Simulation summary

Formula & Symmetry & Case & Functional & Remark & Result \\
\hline
orthorhombic La$_3$InS$_6$ & P2$_1$2$_1$2, no. 18 & - & r2SCAN & signs depend on the cell's orientation & piezoelectric charge coefficient d14 -4.1 pC/N; piezoelectric charge coefficient d25 -3.3 pC/N; piezoelectric charge coefficient d36 -11.5 pC/N \\
orthorhombic PbZrO$_3$ & Imma, no. 74 & holes in the valence band & HSE06 + SOC & - & maximum power factor divided by relaxation time at room temperature with a Seebeck coefficient magnitude of at least 100 μV/K 7.5 ×10¹⁰ W/(m K² s) \\
Na2PtO3 & Fddd & at 600 K & r2SCAN & - & lattice component of thermal conductivity (κ$_l$) 5.1 W m-1 K-1; lattice thermal conductivity κ$_{pure}$ of isotopically pure material 5.1 W m-1 K-1; κ$_{ph}$ with boundary scattering for 100 nm grains 3.6 W m-1 K-1; thermal diffusivity α (lattice only) 1.5 mm²/s; ρc_v 3.49 MJ/(m³ K); heat-capacity-weighted anharmonic phonon linewidth as a percentage of frequency 2.7 \\
GdMoO4F & P21/c & at 300 K & r2SCAN & - & lattice component of thermal conductivity (κ$_l$) 2.1 W m-1 K-1; lattice thermal conductivity κ$_{pure}$ of isotopically pure material 2.1 W m-1 K-1; κ$_{ph}$ with boundary scattering for 100 nm grains 1.7 W m-1 K-1; thermal diffusivity α (lattice only) 0.94 mm²/s; ρc_v 2.22 MJ/(m³ K); heat-capacity-weighted anharmonic phonon linewidth as a percentage of frequency 3.4 \\